{"formula": "W", "sg": "Im3̄m, No. 229", "case": "randomly distributed substitutional Si on W sites, 12.0 per 100 lattice sites", "xc": "LDA on PBEsol geometries", "electronic density of states at the Fermi energy, N(EF) [states/(eV atom)]": 0.46}